Calculated properties

## L12 FePd3 in Pm-3m
LDA (VWN) results
density of states N(E) averaged over approximately EF ± 0.4 eV: 1.087 states/eV per atom
spin polarization near EF: -51.59 %
maximum spin magnetic moment on a single atom: 3.236 Bohr magnetons
experimental value: ordered moment = 3 μB (Cu3Au (L1_2) type, ordered, for Fe, extrapolated to 0 K, neutron diffraction and magnetization)

## Ge4SiC in I-4m2
GFN1-xTB (tight binding) results
density of states N(E) averaged over approximately EF ± 0.4 eV: 0.075 states/eV per atom

## Hf3ZrO in P1, neutral O interstitial, 30-atom cell
HSE06 hybrid DFT results
density of states N(E) averaged over approximately EF ± 0.4 eV: 0.389 states/eV per atom

## 1T-VSe2 in P-3m1, sulfur substituting for selenium, 1 in 18
DFT-LDA results
remark: doubtful: the cells may differ in a second way, such as a distortion that only some of them made, so their differences needn't come from the stated change
density of states N(E) averaged over approximately EF ± 0.4 eV: 0.734 states/eV per atom
spin polarization near EF: 18.22 %
total spin moment per cell: 6.276 Bohr magnetons
maximum spin magnetic moment on a single atom: 0.782 Bohr magnetons

## TiTaCo2Al4 in P4mm
rev-vdW-DF2 results
density of states N(E) averaged over approximately EF ± 0.4 eV: 0.689 states/eV per atom

## MgPtAl5 in P4/mmm, neutral antisite aluminum on the magnesium sublattice, 28-atom cell
HISS results
density of states N(E) averaged over approximately EF ± 0.4 eV: 0.275 states/eV per atom

## Ti3PtC2 in P6_3/mmc
r2SCAN meta-GGA results
density of states N(E) averaged over approximately EF ± 0.4 eV: 0.517 states/eV per atom

## Ca5Mg in P-6m2
r²SCAN-L results
density of states N(E) averaged over approximately EF ± 0.4 eV: 1.195 states/eV per atom

## SrRhZnIn in R3m, neutral antisite rhodium on the indium sublattice, 32-atom cell
HSE06 hybrid DFT results
remark: doubtful: the average over energy may be far from the value at the Fermi level itself, and can even change the other way
density of states N(E) averaged over approximately EF ± 0.4 eV: 0.464 states/eV per atom

## LaCr2SiGeC in P4mm
GGA-PBEsol results
density of states N(E) averaged over approximately EF ± 0.4 eV: 0.728 states/eV per atom
spin polarization near EF: 4.55 %
maximum spin magnetic moment on a single atom: 0.288 Bohr magnetons
E_mix (ref. LaCr2Si2C and LaCr2Ge2C, both P4/mmm): -1.267 meV per atom

## HfZrNi2Au in Cmmm
r2SCAN meta-GGA results
density of states N(E) averaged over approximately EF ± 0.4 eV: 0.614 states/eV per atom
E_mix (ref. Hf2Ni2Au and Zr2Ni2Au, both P4/mbm): 1.984 meV per atom

## RbO8 in C2/m
optB88-vdW results
remark: doubtful: the average over energy may be far from the value at the Fermi level itself, and can even change the other way
density of states N(E) averaged over approximately EF ± 0.4 eV: 0.409 states/eV per atom

## ZrNbTiGe2 in Cmmm
MS1 results
density of states N(E) averaged over approximately EF ± 0.4 eV: 0.613 states/eV per atom

## Ru4IrCo9 in P3m1
BLYP results
density of states N(E) averaged over approximately EF ± 0.4 eV: 1.107 states/eV per atom
spin polarization near EF: -18.46 %
maximum spin magnetic moment on a single atom: 1.610 Bohr magnetons

## L10 CoPt, indium substituting for platinum, 25% In
PBEsol+SOC results
density of states N(E) averaged over approximately EF ± 0.4 eV: 1.353 states/eV per atom
total spin moment per cell: 7.228 Bohr magnetons
maximum spin magnetic moment on a single atom: 1.659 Bohr magnetons
highest atom-resolved orbital moment mL in absolute value: 0.101 Bohr magnetons

## Sc3Cu4Sn2 in P31m, iron substituting for copper (9-fold site), 1 in 12
GGA-PBEsol results
density of states N(E) averaged over approximately EF ± 0.4 eV: 0.671 states/eV per atom
spin polarization near EF: -10.26 %
total spin moment per cell: 2.76 Bohr magnetons
maximum spin magnetic moment on a single atom: 2.195 Bohr magnetons